Calculated properties

When Ga2 Hg1 I2 (space group R$\bar{3}$m, No. 166) is calculated with r2SCAN+rVV10, the formation energy per atom is -0.21 eV per atom. When Ag2 Sn1 (space group C2/m, No. 12) is calculated with r2SCAN meta-GGA, the formation energy per atom is 0.09 eV per atom.